Simulation summary

According to HSE06-D3(BJ)//r2SCAN+rVV10, the reaction Al(acac)2* + F* → Al vacancy + AlF(acac)2(g) at a top Al atom (originally bonded to 6 F) on six-coordinate site of α-AlF3(01-12) (1.92 nm² supercell) (remark: not checked against measurements; a state may be metastable) has an energy required for desorption of the etch product of 5.32 eV.

According to rev-vdW-DF2//r2SCAN+rVV10, the reaction ZrH* + 3 F* → Zr vacancy + ZrHF3(g) at a top Zr atom (originally bonded to 6 F; already out on the surface, 6.4 Å from its lattice site) on fluorinated (-111) surface of monoclinic ZrO2 with 18.0 F atoms per nm² (reconstructed surface, 1.33 nm² cell) (remark: not checked against measurements; includes a rearrangement of the surface; the surface has many rebuilt forms, and lower ones may exist; the surface is metastable, as it has a lower form) has an energy required for desorption of the etch product of 1.91 eV.

According to r2SCAN+rVV10, the reaction Zr(OiPr)* + 3 F* → Zr vacancy + ZrF3(OiPr)(g) at a top Zr atom (originally bonded to 6 F) on (100) face of β-ZrF4 (1.54 nm² supercell) (remark: not checked against measurements) has an energy required for desorption of the etch product of 3.98 eV.